DFT results

Calculations on LiHfPtAl (F-43m) with r2SCAN yield a ρ_calc of 10.52 g cm⁻³, a decomposition energy (negative if stable) of 323 meV atom⁻¹, an atomization energy per atom of 4.95 eV/atom and a density of states at the Fermi level of 0.45 per eV per atom.